DFT results

Crystal; Symmetry; Method; Electronic DOS at the Fermi energy [per eV per atom]
orthorhombic V₄Cr₃Ni; Pmmm, No. 47; r2SCAN; 0.67
orthorhombic MnNiAl₁₂; Amm2, No. 38; r2SCAN; 0.34
Ta3NbW; C2/m; r2SCAN; 1.07
monoclinic La₄MgGe₂; Cc, No. 9; r2SCAN; 0.76
orthorhombic SrRh₂Si; Pmmn, No. 59; r2SCAN; 0.41
monoclinic Zr₂CoGa₂; C2/m, No. 12; r2SCAN; 0.60
orthorhombic Ti₆PdC₄; Cmcm, No. 63; r2SCAN; 0.35
monoclinic ordered Mg₇Hf₀.₅Zr₀.₅; Pm, No. 6; r2SCAN; 0.49